DFT results

[GGA-PBEsol] Ba4CrCuF12 (space group C2/m) (remark: doubtful): mean electron effective mass = 3.83 m_e
[r2SCAN+D3(BJ)] Sn3S4Se2 (space group R3), two-dimensional crystal, 3 layers thick: mean electron effective mass = 0.37 m_e
[GGA-PBEsol] TlZn2AgS4 (space group I-42m): mean electron effective mass = 0.07 m_e
[GGA-PBEsol] HgCdBaCs2S4 (space group Cm): mean electron effective mass = 0.29 m_e
[r2SCAN+D3(BJ)] BiSe2 (bismuth diselenide) (space group C2/m) (remark: doubtful): mean electron effective mass = 0.23 m_e
[LDA+U] IrCoCu2S4 (space group Pm): mean electron effective mass = 0.44 m_e
[EV93] CuGeO3 (copper germanate) (space group C2/m) (remark: not the ground state): mean electron effective mass = 2.20 m_e
[LAK] Li3SbO4 (lithium orthoantimonate) (space group P2/c): mean electron effective mass = 0.60 m_e
[r2SCAN+D3(BJ)] Sn5S8Se2 (space group C2/m), two-dimensional crystal, 1-layer slab (remark: doubtful): mean electron effective mass = 0.42 m_e
[r²SCAN] KRbU2O6 (space group Fm-3m): mean electron effective mass = 1.24 m_e
[TASK] MgAg2GeSe4 (space group I-4): mean electron effective mass = 0.20 m_e
[HSE] SnPbBi2O6 (space group R3): mean electron effective mass = 0.82 m_e
[r²SCAN] Sc3LuC3 (space group Cc): mean electron effective mass = 0.21 m_e
[TASK] ScLuCl4Br2 (space group C2) (remark: doubtful): mean electron effective mass = 2.87 m_e
[rev-vdW-DF2] ZrSnS4 (space group C2/c), sheet, 1 layer: mean electron effective mass = 0.56 m_e
[r2SCAN+D3(BJ)-ATM] Ga5InSe5S (space group Cm), two-dimensional crystal, 2 layers thick: mean electron effective mass = 0.17 m_e
[r²SCAN] ZnCs4As2 (space group R-3m): mean electron effective mass = 0.29 m_e
[GGA-PBEsol] Rb3KZn2SnPb (space group Pm): mean electron effective mass = 0.32 m_e
[OFR2] CoNbSi (space group F-43m): mean electron effective mass = 0.23 m_e
[HISS] TlLi2I3 (space group P-4m2): mean electron effective mass = 0.45 m_e
[r²SCAN] CaBaLi2P2 (space group P-3m1): mean electron effective mass = 0.49 m_e
[r2SCAN+rVV10] CrBa2O3F (space group P4/nmm): mean electron effective mass = 0.66 m_e
[GGA-PBEsol] PdCs2TeSe (space group Pmc21): mean electron effective mass = 0.66 m_e
[GGA-PBEsol] Y2Ga3ScN6 (space group C2): mean electron effective mass = 0.43 m_e
[LDA] SnSSe (space group C2/c), two-dimensional crystal, 2 layers thick (remark: doubtful): mean electron effective mass = 0.33 m_e
[r²SCAN] InCs2Cl5 (space group I4mm): mean electron effective mass = 0.67 m_e
[r2SCAN+D3(BJ)-ATM] NbCuO3 (space group P-1): mean electron effective mass = 1.49 m_e
[PBEsol+D3(BJ)] HgCdBe6S8 (space group F-43m): mean electron effective mass = 0.21 m_e
[r²SCAN] AuCsS2 (space group P4/mbm): mean electron effective mass = 0.61 m_e
[HSE] Mn2GeBr6 (space group C2/m) (remark: doubtful: differences from other cells or methods may come from unequal k-meshes, smearings or other settings): mean electron effective mass = 0.60 m_e
[r²SCAN] YNbIr2Sb2 (space group Pmn21): mean electron effective mass = 0.69 m_e
[GGA-PBEsol] Ga3InP2Sb2 (space group C2): mean electron effective mass = 0.04 m_e